DFT results

Ag<sub>3</sub>NSeO<sub>3</sub> (space group R3c), (10-14) surface | r2SCAN+rVV10 (remark: may be polar) | specific surface energy 0.78 J m⁻²
ordered In<sub>0.75</sub>Al<sub>0.25</sub>Sb (space group P-43m), (110) surface | r2SCAN+rVV10 | specific surface energy 0.60 J m⁻²
ordered In<sub>0.875</sub>Al<sub>0.125</sub>Sb (space group F-43m), (100) surface | r2SCAN+rVV10 | specific surface energy 0.69 J m⁻²
titanium nitride Ti<sub>3</sub>N (space group R-3c), (01-12) surface | DFT-r2SCAN | specific surface energy 2.32 J m⁻²